[transition-state theory on r2SCAN+rVV10 with PBEsol's prefactor] individual Pd atom on the (10-10) surface of Ru (remark: this method missed its lab check on barriers; the slab's magnetism may be an artefact): rate per path of hopping in the easiest direction (25 °C) = 1e+07 s⁻¹, rate per path of hopping in the easiest direction (100 °C) = 1.4e+08 s⁻¹, rate per path of hopping in the easiest direction (250 °C) = 3e+09 s⁻¹, rate per path of hopping in the easiest direction (400 °C) = 1.6e+10 s⁻¹
[r2SCAN on r2SCAN+rVV10 geometries] amorphous SiC:H dielectric whose H atomic fraction is 42% (represented by Si40C44H60), reaction Si-Si + CH3OH → Si-OCH3 + H-Si of one molecule with one Si-Si bond, at one representative 2.38 Å bond, attacked Si coordinated to 3 C and 1 Si, leaving Si coordinated to 3 C and 1 Si at 97°, 109° and 115° to that bond (remark: the same calculation in r2SCAN+rVV10 missed its lab check on reaction energies; the glass is a bond-switching model; other bonds change too): reaction energy (from the free gas and the empty glass, negative if favourable) = 1.17 eV